Computed values

| compound | system | functional | remark | result |
|---|---|---|---|---|
| amorphous SiO2 with 4.1 OH per nm² | reaction O-H* + Ru(tmm)(CO)3 → O-Ru(CO)3(tmm·H)* (Ru(tmm)(CO)3 = tricarbonyl(trimethylenemethane)ruthenium) at a full inhibitor layer of butyltrihydroxysilane (bound by Si(nBu)(OH)3 + H* → SiC4H11O2* + H2O; 2.8 per nm²), less one molecule per cell,, 1.45 nm² cell, gas at 10 Pa | transition-state theory on optB88-vdW//r²SCAN+rVV10 | not checked against measurements; one patch of a glass that a learned potential made; the slab has a lower form; with estimated vibrations | Arrhenius activation energy of the reaction from the adsorbed state at 250 °C 0.84 eV; log10(k/s⁻¹) from the adsorbed state at 250 °C 3.9; log10 of the backward rate constant (s⁻¹) at 250 °C 4.7; log10(forward TOF / s⁻¹) at 250 °C, without the back reaction -1.8 |
| bare (0001) face of ruthenium | reaction Hf(NMe2)4 → C8H23HfN4* + H* (by C-H scission; Hf(NMe2)4 = tetrakis(dimethylamido)hafnium) at a full inhibitor layer of butanoic acid (bound by nPrCOOH → C4H7O2* + ½ H2; 6.3 per nm²), less one molecule per cell,, 1.57 nm² slab cell, gas phase at 10 Pa | transition-state theory on optB88-vdW//r²SCAN+rVV10 | not checked against measurements; with estimated vibrations | Arrhenius activation energy of the reaction from the adsorbed state at 250 °C 2.17 eV; log10(k/s⁻¹) from the adsorbed state at 250 °C -12.3; log10 of the reactive sticking coefficient at 250 °C -25.0 |
| clean TiN(100) | reaction [CHO2]* + MoO2Cl2 → Cl* + [CHO2]MoO2Cl* at a full inhibitor layer of HCOOH (bound by HCOOH → CHO2* + ½ H2; 5.6 per nm²), 1.78 nm² slab cell, gas phase at 10 Pa | transition-state theory on r²SCAN+rVV10 | not checked against measurements; from a constrained structure, not a true saddle; the constraint may raise the top; with estimated vibrations | Arrhenius activation energy of the reaction from the adsorbed state at 400 °C 0.79 eV; log10 of the attempt frequency for reaction from the adsorbed state in s⁻¹ at 400 °C 10.5; log10(k/s⁻¹) from the adsorbed state at 400 °C 4.7; log10(forward TOF / s⁻¹) at 400 °C, without the back reaction -4.2 |
| amorphous TiO2 with 4.1 OH per nm² | reaction O-H* + Hf(NMe2)4 → O-Hf(NMe2)3* + HNMe2 (Hf(NMe2)4 = tetrakis(dimethylamido)hafnium) at a full inhibitor layer of acetylacetone (enol) (bound by Hacac + OH* → C5H7O2* + H2O; 2.0 per nm²), 1.46 nm² cell, gas at 10 Pa | transition-state theory on HSE06-D3(BJ)//r²SCAN+rVV10 | not checked against measurements; one patch of a glass that a learned potential made; with estimated vibrations | Arrhenius activation energy of the reaction from the adsorbed state at 250 °C 0.77 eV; log10(k/s⁻¹) from the adsorbed state at 250 °C 5.7; log10 of the backward rate constant (s⁻¹) at 250 °C -1.1; log10 of the reactive sticking coefficient at 250 °C -7.3 |
| Si(100)-2×1:H, with a single H on every dimer atom | reaction Si-H* + SiHCl3 → Si-Cl* + SiH2Cl2, 1.18 nm² slab cell, gas phase at 10 Pa | transition-state theory on r²SCAN+rVV10 | this method missed its lab check on sticking probabilities | Arrhenius activation energy of the reaction from the adsorbed state at 250 °C 1.56 eV; log10 of the attempt frequency for reaction from the adsorbed state in s⁻¹ at 250 °C 12.4; log10(k/s⁻¹) from the adsorbed state at 250 °C -2.7; log10 of the backward rate constant (s⁻¹) at 250 °C -2.1; log10 of the reactive sticking coefficient at 250 °C -16.8 |
| bare Mo(110) | reaction C6H17N2Si* + H2O → SiMe2(NMe2)2 + OH* at a full inhibitor layer of bis(dimethylamino)dimethylsilane (bound by SiMe2(NMe2)2 → SiC6H17N2* + ½ H2; 2.0 per nm²), 1.54 nm² cell, gas at 10 Pa | transition-state theory on r²SCAN+rVV10 | this method missed its lab check on layers' densities and losses; includes a rearrangement of the surface | Arrhenius activation energy of the reaction from the adsorbed state at 250 °C 0.56 eV; log10 of the attempt frequency for reaction from the adsorbed state in s⁻¹ at 250 °C 13.2; log10(k/s⁻¹) from the adsorbed state at 250 °C 7.8 |
| non-crystalline Al2O3 with 7.2 surface OH groups per square nanometer | reaction [C2H5O]* + Mo(CO)6 → [C2H5O]Mo(CO)5* + CO at a full inhibitor layer of ethanol (bound by EtOH + OH* → C2H5O* + H2O; 5.4 per nm²), 1.11 nm² slab cell, gas phase at 10 Pa | transition-state theory on optB88-vdW//r²SCAN+rVV10 | not checked against measurements; one patch of a glass that a learned potential made; the slab has a lower form; with estimated vibrations | Arrhenius activation energy of the reaction from the adsorbed state at 250 °C 1.76 eV; log10(k/s⁻¹) from the adsorbed state at 250 °C -4.7; log10 of the backward rate constant (s⁻¹) at 250 °C 13.0; log10 of the reactive sticking coefficient at 250 °C -14.8 |
| amorphous Si3N4 with 4.3 NH2 and 4.3 NH per nm² | reaction N-H* + Hf(NMe2)4 → N-Hf(NMe2)3* + HNMe2 (Hf(NMe2)4 = tetrakis(dimethylamido)hafnium) at a full inhibitor layer of acetic acid (bound by AcOH + NH2* → C2H3O2* + NH3; 4.3 per nm²), 1.16 nm² cell, gas at 10 Pa | transition-state theory on optB88-vdW//r²SCAN+rVV10 | not checked against measurements; its edge-sharing tetrahedra may be unusually reactive; one patch of a glass that a learned potential made; the slab has a lower form; with estimated vibrations | Arrhenius activation energy of the reaction from the adsorbed state at 250 °C 1.41 eV; log10(k/s⁻¹) from the adsorbed state at 250 °C -4.5; log10 of the backward rate constant (s⁻¹) at 250 °C 9.4; log10 of the reactive sticking coefficient at 250 °C -14.1 |
| bare (111) face of copper | reaction [C8H17S]* + HfCp(NMe2)3 → NMe2* + [C8H17S]Hf(C5H5)(NMe2)2 (HfCp(NMe2)3 = (cyclopentadienyl)tris(dimethylamido)hafnium) at a full inhibitor layer of 1-octanethiol (bound by OctSH → C8H17S* + ½ H2; 6.1 per nm²), 1.48 nm² slab cell, gas phase at 10 Pa | transition-state theory on rev-vdW-DF2//r²SCAN+rVV10 | not checked against measurements; a surface atom is drawn up, over an unknown barrier; an inhibitor lifts off the surface, over an unknown barrier; from a constrained structure, not a true saddle; with estimated vibrations | Arrhenius activation energy of the reaction from the adsorbed state at 250 °C 4.51 eV; log10(k/s⁻¹) from the adsorbed state at 250 °C -30.7; log10 of the reactive sticking coefficient at 250 °C -46.5 |
| non-crystalline HfO2 with 6.7 surface OH groups per square nanometer | reaction [C5HF6O2]* + HfCp(NMe2)3 → NMe2* + [C5HF6O2]Hf(C5H5)(NMe2)2* (HfCp(NMe2)3 = (cyclopentadienyl)tris(dimethylamido)hafnium) at a full inhibitor layer of hexafluoroacetylacetone (enol) (bound by Hhfac + OH* → C5HO2F6* + H2O; 2.5 per nm²), 1.19 nm² slab cell, gas phase at 10 Pa | transition-state theory on rev-vdW-DF2//r²SCAN+rVV10 | not checked against measurements; from a constrained structure, not a true saddle; one patch of a glass that a learned potential made; with estimated vibrations | Arrhenius activation energy of the reaction from the adsorbed state at 250 °C 4.37 eV; log10(k/s⁻¹) from the adsorbed state at 250 °C -34.0; log10 of the reactive sticking coefficient at 250 °C -48.3 |
| hydroxylated monoclinic ZrO2(-111), with 4.5 bridging OH per nm² | reaction C4H9O2* + H2 → C4H10O2 + H* at a full inhibitor layer of butanal (bound by butanal + H* → C4H9O*; 3.0 per nm²), 1.33 nm² cell, gas at 10 Pa | transition-state theory on optB88-vdW//r²SCAN+rVV10 | r2SCAN+rVV10 missed its lab check on layers' densities and losses; the reference surface relaxed to a lower form | Arrhenius activation energy of the reaction from the adsorbed state at 250 °C 1.36 eV; log10(k/s⁻¹) from the adsorbed state at 250 °C -2.3; log10 of the backward rate constant (s⁻¹) at 250 °C 11.7; E_a,des of the gaseous product at 250 °C (Arrhenius) 1.61 eV; log10 of the first-order rate constant for desorption of the gaseous product in s⁻¹ at 250 °C 2.9; log10 of the reactive sticking coefficient at 250 °C -24.1 |
| bare (110) face of tungsten | reaction Hf(MeCp)2Me(OMe) → C14H19HfO* + H* (by C-H scission; Hf(MeCp)2Me(OMe) = methoxo(methyl)bis(methylcyclopentadienyl)hafnium) at a full inhibitor layer of pyridine (bound by pyridine → C5H4N* + ½ H2; 4.7 per nm²), less one molecule per cell,, 1.48 nm² slab cell, gas phase at 10 Pa | transition-state theory on rev-vdW-DF2//r²SCAN+rVV10 | not checked against measurements; the reference layer relaxed to a lower form; with estimated vibrations | Arrhenius activation energy of the reaction from the adsorbed state at 250 °C 1.34 eV; log10(k/s⁻¹) from the adsorbed state at 250 °C -2.2; log10 of the reactive sticking coefficient at 250 °C -13.7 |
| non-crystalline Ta2O5 with 4.7 surface OH groups per square nanometer | reaction O-H* + HfCl4 → O-HfCl3* + HCl, 1.27 nm² slab cell, gas phase at 10 Pa | transition-state theory on optB88-vdW//r²SCAN+rVV10 | r2SCAN+rVV10 missed its lab check on sticking probabilities; a lower path may exist; one patch of a glass that a learned potential made; the slab has a lower form; with estimated vibrations | Arrhenius activation energy of the reaction from the adsorbed state at 250 °C 0.64 eV; log10(k/s⁻¹) from the adsorbed state at 250 °C 7.4; log10 of the backward rate constant (s⁻¹) at 250 °C 8.6; log10 of the reactive sticking coefficient at 250 °C 0.0 |
| a-WO3 with 4.1 OH/nm² (W native oxide model) | reaction RuO4 → RuO4 (which only trades O with the surface, and is left with no bond to it), 1.46 nm² slab cell, gas phase at 10 Pa | transition-state theory on optB88-vdW//r²SCAN+rVV10 | r2SCAN+rVV10 missed its lab check on sticking probabilities; one patch of a glass that a learned potential made; the saddle covers only part of the step; the saddle may be that of another motion | Arrhenius activation energy of the reaction from the adsorbed state at 250 °C 1.15 eV; log10(k/s⁻¹) from the adsorbed state at 250 °C 0.5; log10(forward TOF / s⁻¹) at 250 °C, without the back reaction -5.4 |